First-principles data

With transition-state theory on r²SCAN+rVV10, we obtain for a single Mn adatom on Cu(111) (remark: this method missed its lab check on barriers; only a scale, as the barrier is under 3 kT) a k_hop per path along the easiest direction (T = 25 °C) of 5.2e+11 s⁻¹, a k_hop per path along the easiest direction (T = 100 °C) of 6.5e+11 s⁻¹, a k_hop per path along the easiest direction (T = 250 °C) of 8.5e+11 s⁻¹ and a k_hop per path along the easiest direction (T = 400 °C) of 9.8e+11 s⁻¹.

With transition-state theory on RPBE with r²SCAN+rVV10's prefactor, we obtain for a single adatom of Cu on Mo(110) with one quarter of its top-layer sites taken by Pd (remark: not checked against measurements; the added element's arrangement is assumed) a k_hop per path along the easiest direction (T = 25 °C) of 650000 s⁻¹, a k_hop per path along the easiest direction (T = 100 °C) of 1.3e+07 s⁻¹, a k_hop per path along the easiest direction (T = 250 °C) of 4e+08 s⁻¹ and a k_hop per path along the easiest direction (T = 400 °C) of 2.7e+09 s⁻¹.

Calculations on a lone Ni ad-atom on W(100) with transition-state theory on PBEsol with r²SCAN+rVV10's prefactor (remark: the same calculation in r2SCAN+rVV10 missed its lab check on barriers) yield a k_hop per path along the easiest direction (T = 25 °C) of 1e-08 s⁻¹, a k_hop per path along the easiest direction (T = 100 °C) of 0.00014 s⁻¹, a k_hop per path along the easiest direction (T = 250 °C) of 7.4 s⁻¹ and a k_hop per path along the easiest direction (T = 400 °C) of 3100 s⁻¹.

Calculations on the Mo adatom on pseudomorphic 2 ML Ir/Ru(0001) with transition-state theory on RPBE with r²SCAN+rVV10's prefactor (remark: not checked against measurements; the added element's arrangement is assumed) yield a k_hop per path along the easiest direction (T = 25 °C) of 230 s⁻¹, a k_hop per path along the easiest direction (T = 100 °C) of 26000 s⁻¹, a k_hop per path along the easiest direction (T = 250 °C) of 5.7e+06 s⁻¹ and a k_hop per path along the easiest direction (T = 400 °C) of 1.1e+08 s⁻¹.

With transition-state theory on RPBE, we obtain for a lone Cu adatom on a coherently strained 2 ML Cu overlayer on Co(0001) (remark: not checked against measurements; the added element's arrangement is assumed; only a scale, as the barrier is under 3 kT) a k_hop per path along the easiest direction (T = 25 °C) of 5.5e+11 s⁻¹, a k_hop per path along the easiest direction (T = 100 °C) of 6.9e+11 s⁻¹, a k_hop per path along the easiest direction (T = 250 °C) of 9e+11 s⁻¹ and a k_hop per path along the easiest direction (T = 400 °C) of 1e+12 s⁻¹.